{"compound": "Rh(F) Σ11 (113)/[1-10] symmetric tilt grain boundary, fcc Rh host with F at the boundary", "system": "area per solute atom of 0.84 nm²", "method": "r2SCAN meta-GGA", "remark": "this method missed its lab check", "segregation energy from a substitutional site in bulk Rh (negative if bound) (most stable site) [eV]": -0.81}